When Ti2Sr2O5 (space group Cmmm) is calculated with r2SCAN+U, the electric field gradient V_zz at Sr is 1.32 ×10²¹ V/m², the electric field gradient asymmetry η at the strontium nucleus is 0.55, the absolute value of the nuclear quadrupole coupling constant of strontium is 9.70 MHz, the highest ν_NQR(Sr) is 1.58 MHz, the electric field gradient V_zz at Ti is 3.05 ×10²¹ V/m² and the electric field gradient asymmetry η at the titanium nucleus is 0.91.
We ran r2SCAN+U on Ta2FeMg2O8 (space group C2/c) and found that its electric field gradient V_zz at Mg is 1.54 ×10²¹ V/m², its electric field gradient asymmetry η at the magnesium nucleus is 0.57, its absolute value of the nuclear quadrupole coupling constant of magnesium is 7.43 MHz, its highest ν_NQR(Mg) is 2.11 MHz, its electric field gradient V_zz at Fe is 16.1 ×10²¹ V/m² and its electric field gradient asymmetry η at the iron nucleus is 0.18.
We ran DFT (r2SCAN) on BaLaPd2Sn4 (space group Amm2) and found that its electric field gradient V_zz at Ba is 4.10 ×10²¹ V/m², its electric field gradient asymmetry η at the barium nucleus is 0.61, its absolute value of the nuclear quadrupole coupling constant of barium is 23.4 MHz, its highest ν_NQR(Ba) is 12.4 MHz, its electric field gradient V_zz at La is 4.31 ×10²¹ V/m² and its electric field gradient asymmetry η at the lanthanum nucleus is 0.67.
We ran DFT (r2SCAN) on Ga2Ag3La4 (space group P-3m1) and found that its electric field gradient V_zz at Ga is 2.90 ×10²¹ V/m², its electric field gradient asymmetry η at the gallium nucleus is 0.00, its absolute value of the nuclear quadrupole coupling constant of gallium is 12.0 MHz and its highest ν_NQR(Ga) is 6.00 MHz.
When PdAgO2 (space group C2/m) is calculated with DFT (r2SCAN), the electric field gradient V_zz at Ag is -15.2 ×10²¹ V/m² and the electric field gradient asymmetry η at the silver nucleus is 0.14.
When ScYO2 (space group R-3m) is calculated with DFT (r2SCAN), the electric field gradient V_zz at Y is 10.0 ×10²¹ V/m², the electric field gradient asymmetry η at the yttrium nucleus is 0.00, the electric field gradient V_zz at Sc is -14.9 ×10²¹ V/m², the electric field gradient asymmetry η at the scandium nucleus is 0.00, the absolute value of the nuclear quadrupole coupling constant of scandium is 79.5 MHz and the highest ν_NQR(Sc) is 17.0 MHz.
We ran r2SCAN+rVV10 on In2TlCs3I6 (space group C2/m) and found that its electric field gradient V_zz at Tl is 2.45 ×10²¹ V/m², its electric field gradient asymmetry η at the thallium nucleus is 0.02, its electric field gradient V_zz at In is 0.89 ×10²¹ V/m², its electric field gradient asymmetry η at the indium nucleus is 0.01, its absolute value of the nuclear quadrupole coupling constant of indium is 16.6 MHz and its highest ν_NQR(In) is 2.76 MHz.
When Ga3RuTi2 (space group P63/mmc) is calculated with DFT (r2SCAN), the electric field gradient V_zz at Ti is 2.33 ×10²¹ V/m², the electric field gradient asymmetry η at the titanium nucleus is 0.19, the absolute value of the nuclear quadrupole coupling constant of titanium is 13.9 MHz, the highest ν_NQR(Ti) is 2.97 MHz, the electric field gradient V_zz at Ru is 3.18 ×10²¹ V/m² and the electric field gradient asymmetry η at the ruthenium nucleus is 0.20.
We ran r2SCAN+rVV10 on Tl5AgI6 (space group C2/m) and found that its electric field gradient V_zz at Ag is 3.93 ×10²¹ V/m² and its electric field gradient asymmetry η at the silver nucleus is 0.05.
We ran r2SCAN+rVV10 on ScInBr4 (space group C2/m) and found that its electric field gradient V_zz at Sc is -3.25 ×10²¹ V/m², its electric field gradient asymmetry η at the scandium nucleus is 0.30, its absolute value of the nuclear quadrupole coupling constant of scandium is 17.3 MHz, its highest ν_NQR(Sc) is 3.67 MHz, its electric field gradient V_zz at In is -4.23 ×10²¹ V/m² and its electric field gradient asymmetry η at the indium nucleus is 0.57.
We ran DFT (r2SCAN) on Zn4Ba (space group I4/mmm) and found that its electric field gradient V_zz at Ba is -3.62 ×10²¹ V/m², its electric field gradient asymmetry η at the barium nucleus is 0.00, its absolute value of the nuclear quadrupole coupling constant of barium is 20.7 MHz and its highest ν_NQR(Ba) is 10.3 MHz.
When NaCaSiO4H (space group P21) is calculated with DFT (r2SCAN), the electric field gradient V_zz at Si is 3.26 ×10²¹ V/m² and the electric field gradient asymmetry η at the silicon nucleus is 0.33.
When Ca2V(PO4)(P2O7) (space group P21/c) is calculated with r2SCAN+U, the electric field gradient V_zz at V is -6.92 ×10²¹ V/m², the electric field gradient asymmetry η at the vanadium nucleus is 0.09, the absolute value of the nuclear quadrupole coupling constant of vanadium is 8.70 MHz and the highest ν_NQR(V) is 1.86 MHz.
When InCdRbI4 (space group P21/m) is calculated with r2SCAN+rVV10, the electric field gradient V_zz at In is -1.73 ×10²¹ V/m², the electric field gradient asymmetry η at the indium nucleus is 0.76, the absolute value of the nuclear quadrupole coupling constant of indium is 32.2 MHz and the highest ν_NQR(In) is 5.11 MHz.
We ran DFT (r2SCAN) on Zn2GeAs3 (space group Cc) and found that its electric field gradient V_zz at Ge is -2.27 ×10²¹ V/m², its electric field gradient asymmetry η at the germanium nucleus is 0.98, its absolute value of the nuclear quadrupole coupling constant of germanium is 10.7 MHz and its highest ν_NQR(Ge) is 1.64 MHz.
When CuIrK2H6 (space group P-3m1) is calculated with DFT (r2SCAN), the electric field gradient V_zz at K is 2.36 ×10²¹ V/m², the electric field gradient asymmetry η at the potassium nucleus is 0.00, the absolute value of the nuclear quadrupole coupling constant of potassium is 3.45 MHz, the highest ν_NQR(K) is 1.72 MHz, the electric field gradient V_zz at Cu is -10.6 ×10²¹ V/m² and the electric field gradient asymmetry η at the copper nucleus is 0.00.
When ZrTi2 (space group Cmcm) is calculated with DFT (r2SCAN), the electric field gradient V_zz at Zr is 5.65 ×10²¹ V/m², the electric field gradient asymmetry η at the zirconium nucleus is 0.03, the absolute value of the nuclear quadrupole coupling constant of zirconium is 24.1 MHz, the highest ν_NQR(Zr) is 7.22 MHz, the electric field gradient V_zz at Ti is -1.47 ×10²¹ V/m² and the electric field gradient asymmetry η at the titanium nucleus is 0.12.
We ran DFT (r2SCAN) on AlGa2Au4Y (space group R-3m) and found that its electric field gradient V_zz at Y is 0.82 ×10²¹ V/m², its electric field gradient asymmetry η at the yttrium nucleus is 0.00, its electric field gradient V_zz at Ga is 10.5 ×10²¹ V/m², its electric field gradient asymmetry η at the gallium nucleus is 0.00, its absolute value of the nuclear quadrupole coupling constant of gallium is 43.6 MHz and its highest ν_NQR(Ga) is 21.8 MHz.
We ran r2SCAN+rVV10 on Hg5Se4S (space group R3m) and found that its electric field gradient V_zz at S is -1.80 ×10²¹ V/m², its electric field gradient asymmetry η at the sulfur nucleus is 0.00, its absolute value of the nuclear quadrupole coupling constant of sulfur is 3.01 MHz and its highest ν_NQR(S) is 1.51 MHz.
When Pd8ZrMg2 (space group C2/m) is calculated with DFT (r2SCAN), the electric field gradient V_zz at Mg is -0.43 ×10²¹ V/m², the electric field gradient asymmetry η at the magnesium nucleus is 0.55, the absolute value of the nuclear quadrupole coupling constant of magnesium is 2.05 MHz, the highest ν_NQR(Mg) is 0.582 MHz, the electric field gradient V_zz at Zr is 0.91 ×10²¹ V/m² and the electric field gradient asymmetry η at the zirconium nucleus is 0.94.
We ran DFT (r2SCAN) on Sc3AgS (space group Pnma) and found that its electric field gradient V_zz at Ag is 8.81 ×10²¹ V/m², its electric field gradient asymmetry η at the silver nucleus is 0.57, its electric field gradient V_zz at S is 0.50 ×10²¹ V/m², its electric field gradient asymmetry η at the sulfur nucleus is 0.71, its absolute value of the nuclear quadrupole coupling constant of sulfur is 0.834 MHz and its highest ν_NQR(S) is 0.450 MHz.
When PdRhTa6 (space group Pm-3) is calculated with DFT (r2SCAN), the electric field gradient V_zz at Ta is 17.9 ×10²¹ V/m², the electric field gradient asymmetry η at the tantalum nucleus is 0.37, the absolute value of the nuclear quadrupole coupling constant of tantalum is 1375 MHz, the highest ν_NQR(Ta) is 290 MHz, the electric field gradient V_zz at Rh is 0.00 ×10²¹ V/m² and the electric field gradient V_zz at Pd is 0.00 ×10²¹ V/m².
We ran r2SCAN+rVV10 on TeSe2 (space group P21) and found that its electric field gradient V_zz at Te is -94.0 ×10²¹ V/m² and its electric field gradient asymmetry η at the tellurium nucleus is 0.20.
We ran DFT (r2SCAN) on Co2GeSi (space group P21) and found that its electric field gradient V_zz at Ge is -6.56 ×10²¹ V/m², its electric field gradient asymmetry η at the germanium nucleus is 0.23, its absolute value of the nuclear quadrupole coupling constant of germanium is 31.1 MHz, its highest ν_NQR(Ge) is 5.16 MHz, its electric field gradient V_zz at Si is -2.96 ×10²¹ V/m² and its electric field gradient asymmetry η at the silicon nucleus is 0.26.